Computed values

compound & space group & system & method & remark & ideal shear strength (first peak of the true stress) [GPa] \\
\hline
Co & Fm-3m & in shear on (111) along [1-10], other stresses relaxed & RPBE & the same calculation in PBEsol missed its lab check & 4.80 \\
Ni$_2$Si & Pnma, #62 & Co2Si-type structure, axes b < a < c, in shear on (101) along [010], other stresses relaxed & GGA-PBEsol & the same calculation in r2SCAN missed its lab check & 8.47 \\